* NbW2TiSe8 (P-6m2, no. 187): r2SCAN meta-GGA N(E) within ~0.4 eV of EF 0.325 states/eV per atom
* AlAg4Mg3 (R-3m, no. 166), neutral Mg_{Ag} center (8-fold site), 32 atoms/cell: r²SCAN+D3(BJ)-ATM N(E) within ~0.4 eV of EF 0.240 states/eV per atom
* Al2Ag2Mg (P-1, no. 2): MACE-MPA-0 (machine-learned potential) (remark: doubtful) atomic volume 17.8 Å3/atom
* Sn5Ge7 (P3, no. 143), P_{Ge} center (next to 1 Ge and 3 Sn), sublattice concentration 1/21: OFR2 N(E) within ~0.4 eV of EF 0.194 states/eV per atom